Simulation summary

OFR2 gives cubic CdHg<sub>3</sub>Se<sub>4</sub> (space group P-43m, #215) a ΔE<sub>mix</sub> vs. F-43m CdSe and F-43m HgSe of 3.653 meV/atom.
OFR2 gives cubic Cd<sub>3</sub>HgSe<sub>4</sub> (space group P-43m, #215) a ΔE<sub>mix</sub> vs. F-43m CdSe and F-43m HgSe of 3.485 meV/atom.